Calculated properties

Task: estimate the r2SCAN+SOC + Boltzmann transport with a constant relaxation time result for CaCu5-type Cu5La [P6/mmm, No. 191] (cell and coordinates from the r²SCAN meta-GGA) (remark: the same calculation in r2SCAN missed its lab check on Hall coefficients for a constant mean free path; a component's sign depends on the scattering that is assumed; so anisotropic that a polycrystal's value can lie far from the mean).
Answer: ordinary weak-field Hall coefficient at 295 K (negative if electron-like) (field along a) 0.506 ×10⁻¹⁰ m³/C, ordinary weak-field Hall coefficient at 295 K (negative if electron-like) (field along c) -10.5 ×10⁻¹⁰ m³/C and ordinary weak-field Hall coefficient at 295 K (negative if electron-like) (averaged over directions) -3.15 ×10⁻¹⁰ m³/C

Task: estimate the r2SCAN+rVV10 result for the reaction Sb(CH3)3(g) → Sb(CH3)2* + CH3* (dissociative adsorption) at two neighbouring rebonded atoms at a step's foot (bare Si and bare Si) on otherwise H-covered Si(001)-2×1 with rebonded SB steps (4.73 nm² cell) (remark: this method missed its lab check on barriers).
Answer: activation barrier (from the adsorbed state) 1.30 eV, transition-state energy (relative to the separated reactants) -0.14 eV and reverse barrier 2.94 eV

Task: estimate the PBEsol + Boltzmann transport with a constant mean free path result for InPd2Lu2 [P4/mbm, No. 127] (cell and coordinates from the r²SCAN meta-GGA) (remark: the same calculation in r2SCAN missed its lab check).
Answer: apparent carrier density from the size of the mean Hall coefficient at 295 K 10.5 ×10²² cm⁻³ and Hall mobility at 295 K per nm of mean free path 0.328 cm²/(V s)

Q: What does LAK + Landauer transport give for Sc at the (11-21)[1-100] symmetric tilt grain boundary in hcp Ru (substituted for Ru, areal solute concentration 4.77 atoms/nm²) (remark: the same calculation in r2SCAN missed its lab check on pure metals' clean boundaries; may not be converged)?
A: The specific resistance added to the clean boundary's is 0.29 fΩ m², the specific resistance is 0.687 fΩ m², the mean electron reflection probability is 52.0 % and the Landauer conductance per area is 0.7558 ×10¹⁵ S/m².

Task: estimate the r2SCAN+rVV10 result for the ligand transfer F* + AlCl(CH3)2 → CH3* + AlFCl(CH3), which hands CH3 to a top Al atom (originally bonded to 5 F) on alpha-AlF3 (01-12), 5-fold coordinated site (1.92 nm² surface cell) (remark: the saddle may be that of another motion).
Answer: Bader charge of the reacting F atom at the transition state -0.91 e and Bader charge of the reacting C atom at the transition state -0.68 e

Task: estimate the B3LYP-D4/C-PCM result for the intermediate in the aqueous oxidation of the Si-Si bond of Si(SiH3)F2-SiH3 (a cluster model of silicon) by H2O2 with H3O⁺ (3 further explicit waters, etchant at 1 mol/L, its parts already together, multistep oxidation; at this point: adduct).
Answer: Si-Si distance (bond to the leaving group) 2.354 Å, Si-O distance (new bond) 1.882 Å and angle between the new bond and the bond to the leaving group 93 degrees

Q: What does HSE06 on r2SCAN geometries give for an O atom (of a hydroxyl; neighbours In at 2.19 Å (which has 5 O), In at 2.24 Å (7 O), In at 2.28 Å (6 O); H at 1.004 Å; 1.0 Å from the defect) at interstitial H (charge -1; as a hydroxyl; nearest metals In at 2.4 Å, In at 2.5 Å, In at 2.6 Å, In at 2.8 Å and In at 3.1 Å) in a-In2O3 (remark: such values missed their lab check; a learned potential made the glass; the structure isn't a minimum in HSE06; metals trap two of the electrons, and in HSE06 such forms are almost never as stable as charge +1; includes a lasting rearrangement of the glass)?
A: The quadrupole coupling C_Q of ¹⁷O is -3.32 MHz and the field-gradient asymmetry η is 0.69.

Task: estimate the r2SCAN+rVV10 result for bare IrO2(110) (remark: the thin slab distorts).
Answer: work function 6.08 eV

Q: What does HSE06 on r2SCAN geometries give for a Zn atom (bonded to 4 O; 3.67 Å from the defect) at an O vacancy (charge +2; the missing O was bonded to 2 In and 2 Zn; nearest metals Zn at 2.2 Å, In at 2.4 Å, In at 2.4 Å, Ga at 3.0 Å and Zn at 3.5 Å) in amorphous InGaZnO4 (remark: such values missed their lab check; a learned potential made the glass; includes a lasting rearrangement of the glass; the sign means little, as η is near 1)?
A: The quadrupole coupling C_Q of ⁶⁷Zn is 9.6 MHz.

Task: estimate the RPBE result for Fe [Im-3m, No. 229] (sheared along [100] on (001), cell otherwise free to relax) (remark: the same calculation in PBEsol missed its lab check; functionals differ widely for this metal).
Answer: ideal shear strength (first peak of the true stress) 12.7 GPa

Task: estimate the TASK result for O vacancy decorated with 2 F atoms near the amorphous HfO2/amorphous InGaZnO4 interface (depth in a-HfO2 = 0.0 Å, relative to interface 1) (remark: one site in one model; includes a wider rearrangement of the stack; the same calculation in HSE06 missed its lab check).
Answer: transition level above valence band of amorphous InGaZnO4 (+2/0) 0.98 eV

Task: estimate the r2SCAN-D4//ωB97X-D3(BJ) result for the gas-phase dissociative ionization e⁻ + ZnEt2 → ZnEt + C2H5⁺ + 2 e⁻ (remark: not checked against measurements).
Answer: thermochemical threshold energy at 0 K 10.83 eV

Q: What does r2SCAN ΔSCF on HSE06 geometries give for a Si atom (bonded to 1 H at 1.53 Å, 2 O at 1.67 to 1.68 Å and 2 Si at 2.37 to 2.58 Å; bonded to the added H; 0.4 Å into the Si0.75Ge0.25 from the interface) at interstitial H (charge -1; 0.7 Å into the amorphous SiO2 from the interface) in a stack of SiO2/Si0.75Ge0.25(001) strained to Si (remark: atoms' shifts narrowly missed their lab check; one small model of the interface; the alloy is an ordered stand-in; the frozen core made Si's shifts 12% too large in test molecules)?
A: The core-level Si 2p binding-energy shift (relative to the same atom without the defect) is -0.86 eV.

Q: What does CCSD(T)//ωB97X-D3(BJ) give for the gas-phase dissociation SnCl2(AsH3) → SnCl(AsH3) + Cl (remark: not checked against measurements)?
A: The bond dissociation energy at 0 K is 3.95 eV.

Q: What does HSE06 ΔSCF on r2SCAN+rVV10 geometries give for an N atom (in C8H25MoN4; bonded to 2 C and Mo; one of 3 alike) of reacted Mo(NMe2)4 (turned into C8H25MoN4 (with H from the slab, on O)) on amorphous SiO2 with 4.1 OH per nm² (coverage 0.69 per nm²) (remark: its lab check passed, but had no case like this; one small patch, and a learned potential made the glass; the surface is metastable, as it has a lower form; other products may be lower)?
A: The core-level N 1s binding energy (from the vacuum level of the adsorbate-free surface, calibrated to one measured line) is 402.97 eV.

Task: estimate the r²SCAN result for substitutional Ni on the Al site in ordered Sc0.125Al0.875N [Cm, No. 8] (atomically ordered alloy, substitution at the 2a Wyckoff site, 4 neighbouring N atoms, average site–N distance 1.91 Å) (remark: this charge state isn't settled).
Answer: distance from the Ni atom to its nearest neighbour, N (charge +2) 1.81 Å, displacement of the Ni atom from the lattice site (charge +2) 0.08 Å, distance from the Ni atom to its nearest neighbour, N (charge +1) 1.88 Å and displacement of the Ni atom from the lattice site (charge +1) 0.10 Å